MgSc<sub>3</sub>Zn, slab model of the (010) surface, approximately 10 Å in thickness, {001}-oriented with respect to the parent tetragonal axes
functional: r2SCAN
vacuum work function: 3.28 eV

Cs2I3Br [Cm]
functional: HSE06
Hill shear modulus: 2.19 GPa
E<sub>Hill</sub>: 5.93 GPa
ν<sub>H</sub>: 0.358
aggregate compressional wave velocity V<sub>P</sub>: 1.669 km s⁻¹
polycrystalline shear wave velocity: 0.785 km s⁻¹
Θ<sub>D</sub> (elastic): 68.48 K

Ga7AlP2As6 [R3m], In substituting for Ga (site 4 of 7), 1 in 21
functional: vdW-DF3-opt1
remark: doubtful: it includes the strain energy of another functional's geometry
energy of substitution: 0.28 eV

Mg<sub>3</sub>La<sub>4</sub>Co<sub>2</sub>(110) surface [No. 10], 6.6 Å thick layer
functional: HSE06
remark: doubtful: it includes the strain energy of another functional's geometry
E<sub>surf</sub>: 0.90 J m-2